Calculated properties

Within RPBE//rev-vdW-DF2, the Langmuir–Hinshelwood step Ir(CH₂CHCH₂)₃* + H* → Ir(CH₂CHCH₂)₂* + CH₃CHCH₂* on the (211) surface of Ir precovered with 5.5 H per nm² (surface cell area 1.82 nm²) (remark: only an estimate, as no saddle converged; the clean surface's cell may differ in width; the clean surface's value is doubtful) is found to have a transition-state energy relative to that on the clean surface, both referenced to the gas phase of 2.02 eV.
Within LAK ΔSCF on r2SCAN geometries, a Zn atom (neighbours O at 1.91, 1.97, 1.98 and 2.06 Å; nearest metal Zn at 2.89 Å) in amorphous In-Ga-Zn oxide (In:Ga:Zn = 1:1:2) (defect-free, quenched sample 7) (remark: not checked against measurements; a learned potential made the glass) is found to have a Zn 2p chemical shift in binding energy, referenced to the average of all Zn sites in the defect-free film of -0.38 eV.
Within r²SCAN, a Si_Y-N_O pair in bixbyite Y₂O₃ (charge +2, C1 symmetry, atom: the defect's N, with 1 O, 1 Si and 2 Y as neighbours) is found to have a largest principal self-force constant with all other atoms frozen of 29.3 eV/Å², an intermediate principal value of the onsite force-constant tensor Φ_ii (all other atoms clamped) of 12.1 eV/Å² and an on-site force constant along the softest direction (all other atoms fixed) of 4.80 eV/Å².
Within ωB97M-V//ωB97X-D3(BJ), the gas-phase dissociation Rh(iPr-amd)(C2H4) → Rh(C2H4) + iPr-amd (iPr-amd: N,N'-diisopropylacetamidinato) (remark: not checked against measurements) is found to have a bond dissociation energy (BDE) at 0 K of 3.13 eV.
polar orthorhombic (Pca21) HfO₂ with Ti on 12.5% of the cation sites (epitaxially strained to the (001) plane of the polar phase at 0% biaxial strain, in its own lowest-energy orientation, single Hf₂₈Ti₄O₆₄ SQS) was studied in LDA (remark: not checked against measurements), where its ΔE relative to the polar Pca2_1 film equals 0.0 meV per formula unit.
the gas-phase protolysis SiCl3NH2 + NH3 → SiCl2(NH2)2 + HCl was studied in ωB97X-D3(BJ), where its Si–Cl bond distance (reacting bond, first reactant) equals 2.04 Å, its Mayer bond order in reactant 1 of the Si–Cl bond involved in the reaction equals 1.20, its first reactant's Hirshfeld charge on silicon equals 0.38 e, its reacting H-N bond distance in reactant 2 equals 1.01 Å and its Mayer bond index for the H-N bond that reacts in the second reactant equals 1.00.
Within r²SCAN, an O atom (bonded to 2 Ga and 1 Zn; 2.79 Å from the defect) at interstitial H (charge +1; as a hydroxyl; nearest metals Zn at 2.4 Å, Ga at 2.5 Å, In at 2.7 Å, Zn at 2.8 Å and Zn at 2.9 Å) in amorphous mixed oxide of indium, gallium and zinc in the atomic proportions 1:2:1 (remark: not checked against measurements; a learned potential made the glass; without the cell's charged background, about 0.2 eV higher per unit of positive charge; with the core hole its sign may differ) is found to have an O 1s BE shift (initial state only) vs. mean O BE of the defect-free film of 0.13 eV and an initial-state oxygen 1s core-electron binding energy minus that of the same atom without the defect of 0.05 eV.
Within r2SCAN molecular dynamics, the recoil ejection of H from the surface of 4H-SiC(0001), with one H on each top Si atom (kick along the outward normal to the H atom, which has 1 H-Si bond to the surface and is outermost, 0.98 nm² cell at 0 K) (remark: not checked against measurements) is found to have a critical recoil energy of 3.97 eV and a recoil-threshold to frozen-atom-removal energy ratio of 1.01.